{"compound": "Ta3Ge4Si2", "space_group": "C222", "system": "+2% uniaxial strain along [001]", "method": "LAK", "mean density of states in a window of roughly ±0.2 eV centred on E_F [states/eV per atom]": 0.363}